{"compound": "amorphous indium gallium oxide with an atomic In:Ga ratio of 1:5", "system": "O atom (neighbours Ga at 1.84 Å (which has 4 O), Ga at 1.90 Å (5 O), In at 2.13 Å (5 O)), melt-quench model no. 5, without defects, 1 eV smearing, energy calibration from the experimental ZnO peak position", "method": "r²SCAN with a full core hole", "remark": "not checked against measurements; a learned potential made the glass", "O K-edge XAS peak cross-section (1st of 2 peaks) [Mb]": 1.16, "cross section at the 2nd of 2 maxima in the O K-edge NEXAFS [Mb]": 1.06}
{"compound": "amorphous oxide with a metal composition of In:Ga:Zn = 2:3:1", "system": "O atom (neighbours Ga at 1.85 Å (which has 5 O), Ga at 2.02 Å (5 O), In at 2.09 Å (6 O)), melt-quench model no. 2, without defects, 1 eV smearing, energy calibration from the experimental ZnO peak position", "method": "r²SCAN with a full core hole", "remark": "not checked against measurements; a learned potential made the glass", "O K-edge XAS peak cross-section (1st of 4 peaks) [Mb]": 0.99, "cross section at the 2nd of 4 maxima in the O K-edge NEXAFS [Mb]": 0.73, "σ_abs at the 3rd of 4 O K-edge peaks [Mb]": 0.90, "cross section at the 4th of 4 maxima in the O K-edge XANES [Mb]": 0.48}
{"compound": "amorphous oxide with a metal composition of In:Ga:Zn = 2:1:1", "system": "O atom (neighbours Ga at 1.89 Å (which has 5 O), Zn at 2.07 Å (5 O), Zn at 2.09 Å (4 O), In at 2.14 Å (5 O)), melt-quench model no. 6, without defects, 1 eV smearing, energy calibration from the experimental ZnO peak position", "method": "r²SCAN with half a core hole", "remark": "not checked against measurements; a learned potential made the glass", "O K-edge XAS peak cross-section (1st of 2 peaks) [Mb]": 1.16, "cross section at the 2nd of 2 maxima in the O K-edge NEXAFS [Mb]": 1.09}
{"compound": "a-InGaZnO4 (low density, 4.75 g/cc)", "system": "O atom (neighbours Ga at 1.85 Å (which has 5 O), Ga at 1.90 Å (5 O), Ga at 1.91 Å (5 O)), melt-quench model no. 5, without defects, 1 eV smearing, energy calibration from the experimental ZnO peak position", "method": "LAK with a full core hole on r²SCAN geometries", "remark": "not checked against measurements; a learned potential made the glass", "O K-edge XAS peak cross-section (1st of 3 peaks) [Mb]": 1.23, "cross section at the 2nd of 3 maxima in the O K-edge NEXAFS [Mb]": 0.91, "σ_abs at the 3rd of 3 O K-edge peaks [Mb]": 0.47}
{"compound": "amorphous indium gallium oxide with an atomic In:Ga ratio of 1:1", "system": "O atom (neighbours In at 2.06 Å (which has 5 O), In at 2.11 Å (5 O), In at 2.14 Å (6 O)), melt-quench model no. 8, without defects, 1 eV smearing, energy calibration from the experimental ZnO peak position", "method": "r²SCAN with a full core hole", "remark": "not checked against measurements; a learned potential made the glass", "O K-edge XAS peak cross-section (1st of 3 peaks) [Mb]": 1.08, "cross section at the 2nd of 3 maxima in the O K-edge NEXAFS [Mb]": 0.63, "σ_abs at the 3rd of 3 O K-edge peaks [Mb]": 0.75}
{"compound": "amorphous indium zinc oxide with an atomic In:Zn ratio of 2:1", "system": "O atom (neighbours In at 2.10 Å (which has 4 O), In at 2.11 Å (5 O), In at 2.17 Å (5 O); 1.89 Å from the defect) at an O vacancy (charge +2; the missing O was bonded to 2 In and 1 Zn; nearest metals In at 2.4 Å, Zn at 2.6 Å, In at 2.8 Å, In at 3.0 Å and In at 3.1 Å), broadened by 1 eV, energy scale aligned to the experimental peak of ZnO", "method": "r²SCAN with half a core hole", "remark": "not checked against measurements; a learned potential made the glass", "O K-edge XAS peak cross-section (1st of 2 peaks) [Mb]": 1.27, "cross section at the 2nd of 2 maxima in the O K-edge NEXAFS [Mb]": 0.87}
{"compound": "amorphous oxide with a metal composition of In:Ga:Zn = 1:3:2", "system": "O atom (neighbours Ga at 1.84 Å (which has 4 O), Ga at 1.88 Å (5 O), In at 2.17 Å (5 O)), melt-quench model no. 7, without defects, 1 eV smearing, energy calibration from the experimental ZnO peak position", "method": "r²SCAN with a full core hole", "remark": "not checked against measurements; a learned potential made the glass", "O K-edge XAS peak cross-section (1st of 3 peaks) [Mb]": 1.02, "cross section at the 2nd of 3 maxima in the O K-edge NEXAFS [Mb]": 1.04, "σ_abs at the 3rd of 3 O K-edge peaks [Mb]": 0.61}
{"compound": "amorphous oxide with a metal composition of In:Ga:Zn = 5:1:3", "system": "O atom (neighbours Zn at 1.92 Å (which has 4 O), Zn at 2.06 Å (4 O), In at 2.13 Å (5 O), In at 2.37 Å (6 O); 2.03 Å from the defect) at an O vacancy (charge +2; the missing O was bonded to 1 In and 3 Zn; nearest metals Zn at 2.2 Å, In at 2.2 Å, Zn at 2.3 Å, Zn at 2.3 Å and In at 2.8 Å), broadened by 1 eV, energy scale aligned to the experimental peak of ZnO", "method": "r²SCAN with half a core hole", "remark": "not checked against measurements; a learned potential made the glass", "O K-edge XAS peak cross-section (1st of 4 peaks) [Mb]": 1.15, "cross section at the 2nd of 4 maxima in the O K-edge NEXAFS [Mb]": 1.07, "σ_abs at the 3rd of 4 O K-edge peaks [Mb]": 0.67, "cross section at the 4th of 4 maxima in the O K-edge XANES [Mb]": 0.43}
{"compound": "amorphous oxide with a metal composition of In:Ga:Zn = 5:1:6", "system": "O atom (neighbours Zn at 1.85 Å (which has 3 O), Ga at 1.85 Å (4 O), Zn at 2.00 Å (4 O), Zn at 2.40 Å (4 O); 3.93 Å from the defect) at an O vacancy (charge +2; the missing O was bonded to 1 In and 3 Zn; nearest metals Zn at 2.2 Å, In at 2.3 Å, Zn at 2.3 Å, Zn at 2.9 Å and Zn at 3.7 Å), broadened by 1 eV, energy scale aligned to the experimental peak of ZnO", "method": "r²SCAN with half a core hole", "remark": "not checked against measurements; a learned potential made the glass; includes a lasting rearrangement of the glass", "O K-edge XAS peak cross-section (1st of 3 peaks) [Mb]": 1.20, "cross section at the 2nd of 3 maxima in the O K-edge NEXAFS [Mb]": 1.18, "σ_abs at the 3rd of 3 O K-edge peaks [Mb]": 0.52}
{"compound": "amorphous In-Zn oxide (In:Zn = 1:3)", "system": "O atom (neighbours Zn at 1.90 Å (which has 3 O), Zn at 2.01 Å (4 O), Zn at 2.02 Å (4 O), Zn at 2.04 Å (4 O); 2.41 Å from the defect) at an O vacancy (charge +2; the missing O was bonded to 4 Zn; nearest metals Zn at 1.9 Å, Zn at 2.1 Å, Zn at 2.4 Å, Zn at 2.9 Å and Zn at 2.9 Å), 1 eV broadening, energy scale calibrated to ZnO's measured peak", "method": "r²SCAN with a full core hole", "remark": "not checked against measurements; a learned potential made the glass", "O K-edge XAS peak cross-section (1st of 3 peaks) [Mb]": 1.06, "cross section at the 2nd of 3 maxima in the O K-edge NEXAFS [Mb]": 0.51, "σ_abs at the 3rd of 3 O K-edge peaks [Mb]": 0.53}
{"compound": "amorphous In-Ga-Zn oxide (In:Ga:Zn = 2:1:3)", "system": "O atom (neighbours Zn at 2.00 Å (which has 4 O), In at 2.05 Å (5 O), In at 2.13 Å (6 O), Zn at 2.18 Å (5 O)), defect-free, quenched sample 6, 1 eV broadening, energy scale calibrated to ZnO's measured peak", "method": "r²SCAN with half a core hole", "remark": "not checked against measurements; a learned potential made the glass", "O K-edge XAS peak cross-section (1st of 2 peaks) [Mb]": 1.00, "cross section at the 2nd of 2 maxima in the O K-edge NEXAFS [Mb]": 1.36}
{"compound": "amorphous indium zinc oxide with an atomic In:Zn ratio of 5:1", "system": "O atom (neighbours In at 2.09 Å (which has 4 O), In at 2.13 Å (4 O), In at 2.26 Å (6 O), In at 2.34 Å (6 O); 2.61 Å from the defect) at an O vacancy (charge +2; the missing O was bonded to 3 In and 1 Zn; nearest metals Zn at 2.5 Å, In at 2.6 Å, In at 2.7 Å, In at 2.7 Å and In at 3.0 Å), broadened by 1 eV, energy scale aligned to the experimental peak of ZnO", "method": "r²SCAN with half a core hole", "remark": "not checked against measurements; a learned potential made the glass", "O K-edge XAS peak cross-section (1st of 2 peaks) [Mb]": 1.16, "cross section at the 2nd of 2 maxima in the O K-edge NEXAFS [Mb]": 0.93}
{"compound": "amorphous In-Ga oxide (In:Ga = 2:1)", "system": "O atom (neighbours In at 2.06 Å (which has 4 O), In at 2.06 Å (5 O), In at 2.12 Å (6 O)), defect-free, quenched sample 7, 1 eV broadening, energy scale calibrated to ZnO's measured peak", "method": "LAK with a full core hole on r²SCAN geometries", "remark": "not checked against measurements; a learned potential made the glass", "O K-edge XAS peak cross-section (1st of 4 peaks) [Mb]": 0.95, "cross section at the 2nd of 4 maxima in the O K-edge NEXAFS [Mb]": 0.67, "σ_abs at the 3rd of 4 O K-edge peaks [Mb]": 0.77, "cross section at the 4th of 4 maxima in the O K-edge XANES [Mb]": 0.45}
{"compound": "amorphous In-Ga-Zn oxide (In:Ga:Zn = 3:2:1)", "system": "O atom (neighbours Ga at 1.89 Å (which has 3 O), Zn at 1.93 Å (4 O), In at 2.11 Å (5 O); 3.18 Å from the defect) at an O vacancy (charge 0; the missing O was bonded to 2 In, 1 Ga and 1 Zn; nearest metals Zn at 1.7 Å, Ga at 1.7 Å, In at 2.6 Å, In at 3.0 Å and In at 3.7 Å), 1 eV broadening, energy scale calibrated to ZnO's measured peak", "method": "r²SCAN with half a core hole", "remark": "not checked against measurements; a learned potential made the glass", "O K-edge XAS peak cross-section (1st of 4 peaks) [Mb]": 0.78, "cross section at the 2nd of 4 maxima in the O K-edge NEXAFS [Mb]": 0.72, "σ_abs at the 3rd of 4 O K-edge peaks [Mb]": 0.87, "cross section at the 4th of 4 maxima in the O K-edge XANES [Mb]": 0.52}
{"compound": "amorphous gallium zinc oxide with an atomic Ga:Zn ratio of 1:1", "system": "O atom (neighbours Ga at 1.86 Å (which has 4 O), Ga at 1.87 Å (4 O), Zn at 1.96 Å (4 O)), melt-quench model no. 1, without defects, 1 eV smearing, energy calibration from the experimental ZnO peak position", "method": "r²SCAN with a full core hole", "remark": "not checked against measurements; a learned potential made the glass", "O K-edge XAS peak cross-section (1st of 2 peaks) [Mb]": 1.28, "cross section at the 2nd of 2 maxima in the O K-edge NEXAFS [Mb]": 0.75}
{"compound": "amorphous oxide with a metal composition of In:Ga:Zn = 1:2:1", "system": "O atom (neighbours Ga at 1.84 Å (which has 4 O), Zn at 2.00 Å (4 O), In at 2.07 Å (6 O)), melt-quench model no. 6, without defects, 1 eV smearing, energy calibration from the experimental ZnO peak position", "method": "r²SCAN with half a core hole", "remark": "not checked against measurements; a learned potential made the glass", "O K-edge XAS peak cross-section (1st of 5 peaks) [Mb]": 1.04, "cross section at the 2nd of 5 maxima in the O K-edge NEXAFS [Mb]": 0.96, "σ_abs at the 3rd of 5 O K-edge peaks [Mb]": 0.74, "cross section at the 4th of 5 maxima in the O K-edge XANES [Mb]": 0.78, "cross section at the 5th of 5 maxima in the O K-edge XANES [Mb]": 0.45}
{"compound": "amorphous In-Ga oxide (In:Ga = 1:2)", "system": "O atom (neighbours Ga at 1.90 Å (which has 5 O), In at 2.04 Å (6 O), In at 2.07 Å (5 O); 3.62 Å from the defect) at an O vacancy (charge 0; the missing O was bonded to 1 In and 2 Ga; nearest metals Ga at 1.4 Å, Ga at 2.0 Å, In at 2.1 Å, Ga at 3.4 Å and Ga at 3.4 Å), 1 eV broadening, energy scale calibrated to ZnO's measured peak", "method": "LAK with a full core hole on r²SCAN geometries", "remark": "not checked against measurements; a learned potential made the glass", "O K-edge XAS peak cross-section (1st of 2 peaks) [Mb]": 0.69, "cross section at the 2nd of 2 maxima in the O K-edge NEXAFS [Mb]": 1.07}
{"compound": "amorphous gallium zinc oxide with an atomic Ga:Zn ratio of 5:1", "system": "O atom (neighbours Ga at 1.85 Å (which has 5 O), Ga at 1.87 Å (4 O), Ga at 2.02 Å (5 O); 1.45 Å from the defect) at an O vacancy (charge +2; the missing O was bonded to 3 Ga; nearest metals Ga at 1.8 Å, Ga at 2.0 Å, Ga at 2.4 Å, Ga at 3.2 Å and Ga at 3.2 Å), broadened by 1 eV, energy scale aligned to the experimental peak of ZnO", "method": "r²SCAN with half a core hole", "remark": "not checked against measurements; a learned potential made the glass", "O K-edge XAS peak cross-section (1st of 5 peaks) [Mb]": 1.12, "cross section at the 2nd of 5 maxima in the O K-edge NEXAFS [Mb]": 0.98, "σ_abs at the 3rd of 5 O K-edge peaks [Mb]": 0.77, "cross section at the 4th of 5 maxima in the O K-edge XANES [Mb]": 0.75, "cross section at the 5th of 5 maxima in the O K-edge XANES [Mb]": 0.55}
{"compound": "amorphous Ga-Zn oxide (Ga:Zn = 2:1)", "system": "O atom (neighbours Ga at 1.89 Å (which has 4 O), Ga at 1.91 Å (4 O), Ga at 1.92 Å (4 O), Zn at 2.41 Å (4 O)), defect-free, quenched sample 7, 1 eV broadening, energy scale calibrated to ZnO's measured peak", "method": "r²SCAN with half a core hole", "remark": "not checked against measurements; a learned potential made the glass", "O K-edge XAS peak cross-section (1st of 3 peaks) [Mb]": 1.72, "cross section at the 2nd of 3 maxima in the O K-edge NEXAFS [Mb]": 1.33, "σ_abs at the 3rd of 3 O K-edge peaks [Mb]": 0.74}
{"compound": "amorphous oxide with a metal composition of In:Ga:Zn = 3:1:2", "system": "O atom (neighbours Zn at 1.95 Å (which has 4 O), In at 2.13 Å (5 O), In at 2.16 Å (5 O), In at 2.17 Å (6 O); 2.59 Å from the defect) at an O vacancy (charge 0; the missing O was bonded to 4 In; nearest metals In at 2.0 Å, In at 2.1 Å, In at 2.2 Å, In at 2.6 Å and Ga at 3.5 Å), broadened by 1 eV, energy scale aligned to the experimental peak of ZnO", "method": "LAK with a full core hole on r²SCAN geometries", "remark": "not checked against measurements; a learned potential made the glass; includes a lasting rearrangement of the glass", "O K-edge XAS peak cross-section (1st of 4 peaks) [Mb]": 0.78, "cross section at the 2nd of 4 maxima in the O K-edge NEXAFS [Mb]": 0.69, "σ_abs at the 3rd of 4 O K-edge peaks [Mb]": 0.81, "cross section at the 4th of 4 maxima in the O K-edge XANES [Mb]": 0.53}
{"compound": "amorphous oxide with a metal composition of In:Ga:Zn = 1:3:6", "system": "O atom (neighbours Ga at 1.84 Å (which has 4 O), Ga at 1.89 Å (4 O), Zn at 2.01 Å (5 O)), melt-quench model no. 5, without defects, 1 eV smearing, energy calibration from the experimental ZnO peak position", "method": "LAK with a full core hole on r²SCAN geometries", "remark": "not checked against measurements; a learned potential made the glass", "O K-edge XAS peak cross-section (1st of 3 peaks) [Mb]": 0.92, "cross section at the 2nd of 3 maxima in the O K-edge NEXAFS [Mb]": 1.10, "σ_abs at the 3rd of 3 O K-edge peaks [Mb]": 0.47}
{"compound": "a-In2O3", "system": "O atom (of a hydroxyl; neighbours In at 2.14 Å (which has 5 O), In at 2.27 Å (6 O), In at 2.42 Å (6 O); H at 1.015 Å; 1.02 Å from the defect) at interstitial H (charge +1; as a hydroxyl; nearest metals In at 2.5 Å, In at 2.6 Å, In at 2.7 Å, In at 2.8 Å and In at 2.9 Å), broadened by 1 eV, energy scale aligned to the experimental peak of ZnO", "method": "r²SCAN with half a core hole", "remark": "not checked against measurements; a learned potential made the glass", "O K-edge XAS peak cross-section (1st of 2 peaks) [Mb]": 0.95, "cross section at the 2nd of 2 maxima in the O K-edge NEXAFS [Mb]": 1.30}
{"compound": "amorphous indium gallium oxide with an atomic In:Ga ratio of 3:1", "system": "O atom (neighbours In at 2.03 Å (which has 4 O), In at 2.11 Å (5 O), In at 2.13 Å (6 O); 3.08 Å from the defect) at an O vacancy (charge +2; the missing O was bonded to 2 In and 1 Ga; nearest metals Ga at 2.0 Å, In at 2.5 Å, In at 3.0 Å, In at 3.2 Å and Ga at 3.4 Å), broadened by 1 eV, energy scale aligned to the experimental peak of ZnO", "method": "r²SCAN with a full core hole", "remark": "not checked against measurements; a learned potential made the glass; includes a lasting rearrangement of the glass", "O K-edge XAS peak cross-section (1st of 4 peaks) [Mb]": 0.74, "cross section at the 2nd of 4 maxima in the O K-edge NEXAFS [Mb]": 0.80, "σ_abs at the 3rd of 4 O K-edge peaks [Mb]": 0.78, "cross section at the 4th of 4 maxima in the O K-edge XANES [Mb]": 0.37}
{"compound": "amorphous oxide with a metal composition of In:Ga:Zn = 4:1:1", "system": "O atom (neighbours Ga at 1.81 Å (which has 4 O), Zn at 1.96 Å (4 O), In at 2.11 Å (6 O)), defect-free, quenched sample 7, rearranged to a lower-energy structure, broadened by 1 eV, energy axis aligned to the experimental ZnO peak", "method": "LAK with a full core hole on r²SCAN geometries", "remark": "not checked against measurements; a learned potential made the glass", "O K-edge XAS peak cross-section (1st of 2 peaks) [Mb]": 0.88, "cross section at the 2nd of 2 maxima in the O K-edge NEXAFS [Mb]": 0.95}
{"compound": "amorphous indium zinc oxide with an atomic In:Zn ratio of 1:5", "system": "O atom (neighbours Zn at 1.94 Å (which has 4 O), Zn at 1.98 Å (4 O), Zn at 2.02 Å (5 O), In at 2.13 Å (5 O)), melt-quench model no. 2, without defects, 1 eV smearing, energy calibration from the experimental ZnO peak position", "method": "LAK with a full core hole on r²SCAN geometries", "remark": "not checked against measurements; a learned potential made the glass", "O K-edge XAS peak cross-section (1st of 3 peaks) [Mb]": 0.95, "cross section at the 2nd of 3 maxima in the O K-edge NEXAFS [Mb]": 0.87, "σ_abs at the 3rd of 3 O K-edge peaks [Mb]": 0.45}
{"compound": "amorphous In-Ga-Zn oxide (In:Ga:Zn = 10:1:1)", "system": "O atom (neighbours In at 2.05 Å (which has 5 O), In at 2.10 Å (5 O), In at 2.11 Å (6 O)), defect-free, quenched sample 5, 1 eV broadening, energy scale calibrated to ZnO's measured peak", "method": "LAK with a full core hole on r²SCAN geometries", "remark": "not checked against measurements; a learned potential made the glass", "O K-edge XAS peak cross-section (1st of 4 peaks) [Mb]": 0.90, "cross section at the 2nd of 4 maxima in the O K-edge NEXAFS [Mb]": 0.74, "σ_abs at the 3rd of 4 O K-edge peaks [Mb]": 0.57, "cross section at the 4th of 4 maxima in the O K-edge XANES [Mb]": 0.28}
{"compound": "amorphous In-Ga-Zn oxide (In:Ga:Zn = 3:1:1)", "system": "O atom (neighbours Zn at 2.10 Å (which has 4 O), In at 2.10 Å (5 O), In at 2.18 Å (5 O), In at 2.24 Å (6 O)), defect-free, quenched sample 5, 1 eV broadening, energy scale calibrated to ZnO's measured peak", "method": "r²SCAN with half a core hole", "remark": "not checked against measurements; a learned potential made the glass", "O K-edge XAS peak cross-section (1st of 4 peaks) [Mb]": 1.14, "cross section at the 2nd of 4 maxima in the O K-edge NEXAFS [Mb]": 0.80, "σ_abs at the 3rd of 4 O K-edge peaks [Mb]": 0.84, "cross section at the 4th of 4 maxima in the O K-edge XANES [Mb]": 0.56}
{"compound": "amorphous oxide with a metal composition of In:Ga:Zn = 1:1:4", "system": "O atom (neighbours Ga at 1.82 Å (which has 4 O), Zn at 1.88 Å (4 O), Zn at 1.96 Å (4 O)), melt-quench model no. 6, without defects, 1 eV smearing, energy calibration from the experimental ZnO peak position", "method": "r²SCAN with a full core hole", "remark": "not checked against measurements; a learned potential made the glass", "O K-edge XAS peak cross-section (1st of 2 peaks) [Mb]": 0.73, "cross section at the 2nd of 2 maxima in the O K-edge NEXAFS [Mb]": 1.25}
{"compound": "amorphous In-Zn oxide (In:Zn = 1:2)", "system": "O atom (neighbours Zn at 1.97 Å (which has 4 O), Zn at 2.00 Å (4 O), In at 2.12 Å (6 O), Zn at 2.19 Å (5 O)), defect-free, quenched sample 3, 1 eV broadening, energy scale calibrated to ZnO's measured peak", "method": "r²SCAN with a full core hole", "remark": "not checked against measurements; a learned potential made the glass", "O K-edge XAS peak cross-section (1st of 4 peaks) [Mb]": 0.90, "cross section at the 2nd of 4 maxima in the O K-edge NEXAFS [Mb]": 0.67, "σ_abs at the 3rd of 4 O K-edge peaks [Mb]": 0.91, "cross section at the 4th of 4 maxima in the O K-edge XANES [Mb]": 0.41}
{"compound": "amorphous gallium zinc oxide with an atomic Ga:Zn ratio of 1:5", "system": "O atom (neighbours Zn at 1.93 Å (which has 4 O), Zn at 1.94 Å (4 O), Zn at 1.95 Å (4 O), Zn at 1.97 Å (4 O)), melt-quench model no. 7, without defects, 1 eV smearing, energy calibration from the experimental ZnO peak position", "method": "LAK with a full core hole on r²SCAN geometries", "remark": "not checked against measurements; a learned potential made the glass", "absorption cross-section at the only O K-edge peak [Mb]": 1.29}
{"compound": "amorphous oxide with a metal composition of In:Ga:Zn = 1:4:1", "system": "O atom (neighbours Ga at 1.84 Å (which has 4 O), Zn at 2.04 Å (5 O), Ga at 2.18 Å (5 O), In at 2.27 Å (6 O)), melt-quench model no. 5, without defects, 1 eV smearing, energy calibration from the experimental ZnO peak position", "method": "LAK with a full core hole on r²SCAN geometries", "remark": "not checked against measurements; a learned potential made the glass", "O K-edge XAS peak cross-section (1st of 2 peaks) [Mb]": 1.04, "cross section at the 2nd of 2 maxima in the O K-edge NEXAFS [Mb]": 0.98}
{"compound": "amorphous oxide with a metal composition of In:Ga:Zn = 2:1:2", "system": "O atom (neighbours Ga at 1.97 Å (which has 5 O), In at 2.13 Å (7 O), In at 2.17 Å (5 O), Zn at 2.40 Å (5 O)), melt-quench model no. 5, without defects, 1 eV smearing, energy calibration from the experimental ZnO peak position", "method": "LAK with a full core hole on r²SCAN geometries", "remark": "not checked against measurements; a learned potential made the glass", "O K-edge XAS peak cross-section (1st of 2 peaks) [Mb]": 0.99, "cross section at the 2nd of 2 maxima in the O K-edge NEXAFS [Mb]": 1.04}